When [AsOCl(OH)]- in aqueous media (trigonal-pyramidal geometry, singlet state) is calculated with ωB97M-V/SMD//B3LYP-D4 with no outer waters, the IAO partial charge of As is 1.19 e, the chlorine ligand partial charge from intrinsic atomic orbital analysis is -0.60 e, the IAO-derived charge on the oxo (=O) ligand is -1.09 e, the IAO charge on the hydroxide ligand is -0.49 e and the IAO charge on the most positive H is 0.385 e.
We ran r²SCAN on an O atom (bonded to 1 In and 2 Ga; to 2 In and 2 Ga without the defect; 3.85 Å from the defect) at interstitial H (charge -1; as a hydroxyl; nearest metals Zn at 2.3 Å, In at 2.5 Å, Zn at 2.5 Å, In at 2.6 Å and Ga at 2.7 Å) in amorphous In-Ga-Zn oxide (In:Ga:Zn = 2:1:2) (remark: not checked against measurements; a learned potential made the glass; it may ionize in a larger cell; metals trap two of the electrons, and in HSE06 such forms are almost never as stable as charge +1; includes a lasting rearrangement of the glass; without the cell's charged background, about 0.2 eV higher per unit of positive charge; with the core hole its sign may differ) and found that its O 1s BE shift (initial state only) vs. mean O BE of the defect-free film is -0.44 eV and its O 1s binding energy shift without final-state effects, relative to the same atom in the absence of the defect is -0.19 eV.
When the reaction Ir(cod)* + O* → Ir* + cyclo[CH(O)CH2CH2CHCHCH2CH2CH]* on Ir(111) (cod: 1,5-cyclooctadiene) is calculated with harmonic transition-state theory on rev-vdW-DF2 (remark: this method missed its lab check on barriers; only an estimate, as no saddle converged), the log10(k_f/s⁻¹) at 200 °C, per site at unit coverages is -19.7, the log10(k_f/s⁻¹) at 300 °C, per site at unit coverages is -14.1, the log10(k_f/s⁻¹) at 400 °C, per site at unit coverages is -10.2 and the base-10 logarithm of the per-site reverse rate constant in s⁻¹ at 300 °C and unit coverages is 1.0.
We ran r²SCAN on interstitially incorporated Co in amorphous Si2N2O (in the 0 charge state, mean over the most stable site of each cell) (remark: a learned potential made the glass; the guest binds to a flaw of the glass in some cells) and found that its q_Bader(Co) is 0.17 e and its spin moment of the whole cell (N↑ − N↓) is 1.7 μ_B.
When the etch step (*Si)3SiH + F2(g) → (*Si)2SiHF + *SiF (F2 breaking the Si-Si back bond) on H-terminated Si(111) with one H per top-layer Si atom (1.15 nm² surface cell) is calculated with rev-vdW-DF2//r2SCAN+rVV10 (remark: not checked against measurements), the E(product) − E(separated reactants) is -6.19 eV.
We ran optB88-vdW//rev-vdW-DF2 on the dissociation of adsorbed CCHCCHO into adsorbed CCHCCO and H on Ru(10-11) (remark: the same calculation in rev-vdW-DF2 missed its lab check) and found that its E_TS − E_IS, with the adsorbed reactant as initial state is 0.71 eV.
When zb-Al0.75Sc0.25N:Zn,Si with Zn on 2.08% and Si on 2.08% of cation sites (zero external stress, random alloy modelled by one Al34Sc12SiZnN48 SQS) is calculated with r2SCAN+rVV10 (remark: not checked against measurements), the a is 4.489 Å.
We ran r2SCAN+rVV10//rev-vdW-DF2 on Ta(NH)F3_ad on N-term. ε-TaN(10-11) (remark: the same calculation in rev-vdW-DF2 missed its lab check) and found that its formation energy taking Ta(s), HF(g), NH3(g) and H2(g) as the reference states is -7.92 eV.
In experiments on ZrGa3 (I4/mmm), a = 3.96, c = 17.439 Å (D023). We ran r²SCAN on D023-ZrGa3 and found that its lattice constant a is 3.954 Å and its c lattice constant is 17.454 Å.
When Zn(C2H5)(acac)* → Zn(C2H5)* + acac* on Ni(111) (acac: acetylacetonate) is calculated with rev-vdW-DF2 (remark: this method missed its lab check; no saddle was found on the path), the energy barrier of the proposed pathway from the adsorbed reactant is 0.01 eV and the energy of the highest point on the proposed path relative to the gas-phase reactant is -1.95 eV.
We ran r2SCAN+rVV10 on rescaled rev-vdW-DF2 geometries on Zn substituting for one Si atom at a depth of 4.2 Å in Si-terminated RhSi(011) (MnP structure) (axes chosen so that b < a < c) (remark: the same calculation in rev-vdW-DF2 missed its lab check on pure metals) and found that its reaction energy ΔE for host + Zn(s) → Zn-substituted host + Si(s) is 1.55 eV.
We ran r2SCAN+rVV10 on a (001) slab of ZrO2 in the polar orthorhombic Pca2_1 phase between the VO2 faces of shorted SrVO3(001) electrodes (8 cation planes thick, cubic perovskite SrVO3 strained to fit the film, abrupt single-domain model, polarization counted from cubic fluorite, at the interface that the polarization points away from) (remark: not checked against measurements; the electrode is strained by up to 6.3%; an electrode reconstructed) and found that its number of contacts per unit area between film Zr and electrode V atoms is 30.0 per nm², its minimum Zr(film)–V(electrode) interatomic distance d_min is 3.17 Å and its average length of interfacial contacts between Zr atoms of the film and V atoms of the electrode is 3.38 Å.
When O-site Te (Te_O) in monoclinic ZrO2 (space group P2_1/c, monoclinic) (O sublattice position coordinated by 4 Zr atoms, mean separation 2.21 Å, total spin magnetization 0 μB (charge state +4), 1 μB (charge state +3)) is calculated with HISS (remark: it has rearranged away from the named sites; one charge is never the lowest (negative U); an unsure charge correction; such values missed their lab check), the FWHM at 0 K of the luminescence from electron capture by a centre of charge +4 is 0.51 eV.
When an O atom (bonded to 2 In and 1 Ga; 2.82 Å from the defect) at an O vacancy holding one H (charge +1; as H on metal; the missing O was bonded to 4 In; nearest metals In at 2.0 Å, In at 2.3 Å, In at 2.6 Å, In at 2.6 Å and In at 3.5 Å) in amorphous 4:1:1 indium-gallium-zinc oxide is calculated with HSE06 on r2SCAN geometries (remark: such values missed their lab check; a learned potential made the glass), the ¹⁷O quadrupolar coupling constant C_Q is 4.91 MHz.
We ran harmonic transition-state theory on RPBE//rev-vdW-DF2 on the reaction Mo(CH3C(O)CC(CH3)O)(acac)2* → Mo(acac)2* + CH3C(O)CC(CH3)O* on Mo(110) (acac: acetylacetonate) and found that its decadic logarithm of the forward rate coefficient in s⁻¹ at 200 °C is 4.7, its decadic logarithm of the forward rate coefficient in s⁻¹ at 300 °C is 6.2, its decadic logarithm of the forward rate coefficient in s⁻¹ at 400 °C is 7.3 and its base-10 logarithm of the per-site reverse rate constant in s⁻¹ at 300 °C and unit coverages is -4.4.
When gaseous CHCl2Br⁺ (doublet, cation of: bromodichloromethane) is calculated with ωB97X-D3(BJ), the θ(Br–C–H) is 108 degrees, the angle subtended at C by two Cl atoms is 116 degrees, the smallest Cl–C–H bond angle is 111 degrees and the maximum Cl–C–H valence angle is 114 degrees.